Computed values

Compound & Space group & Method & Average distance between Ca and its 9 nearest neighbours [Å] \\
\hline
CaBiBS4 & C2/m & r2SCAN meta-GGA & 3.113 \\